K<sub>2</sub>TlInO<sub>4</sub> [P2/m, monoclinic], point defect v<sub>Tl</sub><sup>0</sup>, 32-atom host supercell; BLYP+D3(BJ); M<sub>tot</sub> per cell 3 μ_B; largest atomic spin magnetic moment 0.421 μ_B
kesterite CZGS [I-4, tetragonal], point defect Ni<sub>Ge</sub>, 1-in-5 replacement; DFT-r2SCAN; M<sub>tot</sub> per cell 2 μ_B; largest atomic spin magnetic moment 1.271 μ_B
GeO<sub>2</sub> (germanium oxide) [Ima2, orthorhombic], point defect Bi<sub>Ge</sub>, 1-in-12 replacement; DFT-PBEsol; M<sub>tot</sub> per cell 1 μ_B; largest atomic spin magnetic moment 0.292 μ_B
Ga<sub>4</sub>P<sub>3</sub>Sb [I-42m, tetragonal], point defect v<sub>P</sub><sup>0</sup> (site 1 of 2), 32-atom host supercell; DFT-r2SCAN (remark: doubtful); M<sub>tot</sub> per cell 0.333 μ_B; largest atomic spin magnetic moment 0.044 μ_B
ZnS [P3m1], Ir substituting for Zn (site 1 of 8), 3.12% Ir; TASK (remark: doubtful: the moment doesn't fit the electron count, so bands are partly filled on this k-mesh); M<sub>tot</sub> per cell 1.222 μ_B; largest atomic spin magnetic moment 0.787 μ_B
La4Ti3O12 [R-3], Cd substituting for Ti (site 2 of 2), 1 in 6; r2SCAN+rVV10; M<sub>tot</sub> per cell 2 μ_B; largest atomic spin magnetic moment 0.603 μ_B
zinc-blende aluminium phosphide, point defect Br<sub>P</sub>, 6.25% Br substitution; BEEF-vdW (remark: doubtful); M<sub>tot</sub> per cell 0.146 μ_B; largest atomic spin magnetic moment 0.005 μ_B
In<sub>3</sub>AlN<sub>2</sub>P<sub>2</sub> [Amm2, orthorhombic], point defect v<sub>P</sub><sup>0</sup>, 32-atom host supercell; r2SCAN+D3(BJ); M<sub>tot</sub> per cell 0.934 μ_B; largest atomic spin magnetic moment 0.073 μ_B